DFT results

- orthorhombic ordered Mg₀.₅Cd₀.₅O (Pmmn, #59), (0 1 0) slab, slab thickness = 9.0 Å: SevenNet-0+D3(BJ) (machine-learned potential) E_surf 0.9 J/m2
- Hf4TiN4 (I4/m), (001) surface, 4.5 Å film: TM (remark: doubtful: it includes the strain energy of another functional's geometry) E_surf 1.9 J/m2
- Cd2STe (Pmc21), (010) surface, 22.5 Å film: LDA (remark: doubtful: it includes the strain energy of another functional's geometry) E_surf 0.4 J/m2
- hexagonal V₄AgGaC₂ (P6̄m2, #187), (112̄0) slab, slab thickness = 4.3 Å: WC (remark: doubtful: it includes the strain energy of another functional's geometry) E_surf 2.8 J/m2
- BaNi3 (R-3m), (11-20) surface, 10.2 Å film: r2SCAN (remark: doubtful: the cells may be in different spin or electronic states, so their differences needn't come from the stated change) E_surf 1.2 J/m2
- rhombohedral LaLuO₃ (R3̄, #148), (0001) slab, slab thickness = 10.2 Å: r²SCAN+D3(BJ) (remark: doubtful: it includes the strain energy of another functional's geometry) E_surf 1.2 J/m2
- L12 FePd₃, (3 1 1) slab, slab thickness = 4.6 Å: r2SCAN E_surf 1.8 J/m2
- tetragonal Ag₇Cu₃ (P4mm, #99), (1 1 0) slab, slab thickness = 6.0 Å: PET-OMAD-S (machine-learned potential) E_surf 1.3 J/m2
- tetragonal Cs₄RhO₄ (I4/m, #87), (1 0 0) slab, slab thickness = 12.9 Å: WC (remark: not the ground state; doubtful: it includes the strain energy of another functional's geometry) E_surf 0.4 J/m2
- cubic RhZn (Pm3̄m, #221), (1 1 0) slab, slab thickness = 18.9 Å: LDA (VWN) (remark: doubtful: it includes the strain energy of another functional's geometry) E_surf 2.2 J/m2
- trigonal La₃Sb₂S (P3̄m1, #164), (101̄0) slab, slab thickness = 7.7 Å: PBEsol E_surf 1.3 J/m2
- orthorhombic Zr₃S (Cmcm, #63), (0 1 0) slab, slab thickness = 5.0 Å: HSE06 (remark: doubtful: it includes the strain energy of another functional's geometry) E_surf 1.9 J/m2
- rhombohedral Ga₃Al₂PSb₄ (R3m, #160), (112̄0) slab, slab thickness = 6.4 Å: SevenNet-l3i5 (machine-learned potential) E_surf 0.4 J/m2
- Zr2TaGe6 (C222), (001) surface, 20.8 Å film: HISS (remark: doubtful: it includes the strain energy of another functional's geometry) E_surf 1.8 J/m2
- tetragonal HfFe₄Ge₆ (I4̄2m, #121), (1 0 0) slab, slab thickness = 9.1 Å: PBEsol E_surf 2.1 J/m2
- rhombohedral MgTiN₂ (R3̄m, #166), (112̄0) slab, slab thickness = 7.5 Å: HISS (remark: doubtful: it includes the strain energy of another functional's geometry) E_surf 2.9 J/m2
- KBH4 (P42/nmc), (100) surface, 4.6 Å film: LDA (remark: doubtful: it includes the strain energy of another functional's geometry) E_surf 0.2 J/m2
- Ti4TaN4 (I4/m), (100) surface, 13.3 Å film: PBEsol E_surf 2.6 J/m2
- tetragonal MgPtIn (I4mm, #107), (1 0 0) slab, slab thickness = 8.7 Å: MACE-MPA-0 (machine-learned potential) E_surf 1.0 J/m2
- BaSr3S4 (P4/mmm), (110) surface, 9.1 Å film: PET-MAD-S 1.6+D3(BJ) (machine-learned potential) E_surf 0.5 J/m2
- cubic MoMnAs (F4̄3m, #216), (1 1 0) slab, slab thickness = 5.9 Å: PBEsol (remark: doubtful) E_surf 2.4 J/m2
- trigonal CoCu₃In₆ (P3m1, #156), (112̄0) slab, slab thickness = 4.5 Å: MACE-MPA-0 (machine-learned potential) E_surf 0.6 J/m2
- pyrite-type PtO₂, (1 1 1) slab, slab thickness = 8.5 Å: PBEsol E_surf 1.4 J/m2
- orthorhombic MgGa (Cmcm, #63), (1 1 0) slab, slab thickness = 11.0 Å: TM (remark: doubtful: it includes the strain energy of another functional's geometry) E_surf 0.9 J/m2